Computed values

Compound; Space group; Case; Functional; Remark; Energy per atom referenced to the P21/m atomic arrangement [meV atom⁻¹]
TeAsI; Pm; 67% unlike-species pairs, Pm ordering; LAK; doubtful: it includes the strain energy of another functional's geometry; 160.9
AuAgS; Ima2; 50% unlike-species pairs, P1 ordering; PET-OMat-S+D3(BJ) (machine-learned potential); doubtful: the cells may differ in a second way, such as a distortion that only some of them made, so their differences needn't come from the stated change; 18.25